Computed values

## zinc-blende boron arsenide, Cr diffusing interstitially, singly positive, unpaired electrons: 5
RPA+ on HSE06's orbitals results
remark: this method missed its lab check
3D migration barrier: 1.67 eV

## CoSb₂O₄(210) (space group P4₂/m), terminated by a half layer of Co, with SbO₂ beneath, from the bulk band edges
r2SCAN+U results
ionization potential: 5.62 eV

## Bi₂ZnBa₂(010) (space group Ibam), Ba-terminated, with Bi beneath
r2SCAN+rVV10 results
out-of-plane displacement of outer barium atoms (positive away from the slab centre): -0.06 Å

## Ca₄SrO₅(101) (space group C2/m), Ca4SrO5-terminated, with Ca4SrO5 beneath
r2SCAN results
out-of-plane displacement of outer oxygen atoms (positive away from the slab centre): -0.06 Å
out-of-plane displacement of outer calcium atoms (positive away from the slab centre): -0.06 Å
out-of-plane displacement of outer strontium atoms (positive away from the slab centre): 0.08 Å

## Ti₅Si(0001) (space group R32), Ti-terminated, with Si beneath
r2SCAN results
WF: 4.08 eV

## MgO (space group Fm-3m), In on Mg's site
r2SCAN with HSE06 band edges results
remark: further charges may be stable
no. of unpaired electrons for defect charge +1: 0.00
no. of unpaired electrons for defect charge 0: 1

## molybdenite (molybdenum disulphide) (space group P6₃/mmc), Cl-on-S substitution next to a S monovacancy (ClS–VS)
r2SCAN results
E_bind (Cl(S)[+1] + V(S)[-1] ⇌ (Cl(S)-V(S))[0], positive = bound): 0.53 eV
E_bind (Cl(S)[0] + V(S)[-1] ⇌ (Cl(S)-V(S))[-1], positive = bound): 0.49 eV

## zinc-blende indium(III) phosphide, Se-on-P substitution next to an interstitial H atom (Se(P)–Hᵢ)
HSE06 results
E_bind (Se(P)[+1] + Hᵢ[+1] ⇌ (Se(P)-Hᵢ)[+2], positive = bound): -0.41 eV
E_bind (Se(P)[+1] + Hᵢ[-1] ⇌ (Se(P)-Hᵢ)[0], positive = bound): 0.59 eV

## NbAg₃Se₂S₂ (space group Cmm2), Cr-on-Nb substitution (CrNb)
r2SCAN+rVV10 with HSE06 band edges results
remark: further charges may be stable
zero-phonon transition energy for electron capture by the q = 0 defect: 1.60 eV
relaxation energy for electron capture in charge state 0: 0.07 eV
luminescence band maximum for radiative capture of an electron by the defect with charge 0: 1.53 eV
FWHM at 300 K of the luminescence from electron capture by a centre of charge 0: 0.14 eV

## rock-salt PbTe (space group Fm-3m), Te on Pb's site, in the growth that favours it most
r2SCAN+rVV10 with HSE06 band edges results
remark: further charges may be stable
charge-state +2 formation energy (EF at the VB maximum): 0.00 eV
charge-state +1 formation energy (EF at the VB maximum): 0.48 eV
charge-state 0 formation energy (EF at the VB maximum): 1.08 eV
charge-state -1 formation energy (EF at the VB maximum): 1.67 eV
charge-state -2 formation energy (EF at the VB maximum): 2.20 eV

## Fe₆GeSi(100) (space group P4/mmm), Fe₃Si-terminated, with Fe₃Ge beneath and, on the other side, Fe₃Ge-terminated, with Fe₃Si beneath
r2SCAN results
mean surface excess energy per unit area: 1.82 J m-2
average tensile surface stress (τ11 + τ22)/2: 1.9 N/m

## Sr₂GeSe₄ (space group Ama2), Li-on-Sr substitution (LiSr), 4b site (0.25, 0.19, 0.45)
r2SCAN+rVV10 with HSE06 band edges results
remark: further charges may be stable
no. of unpaired electrons for defect charge 0: 1
no. of unpaired electrons for defect charge -1: 0.00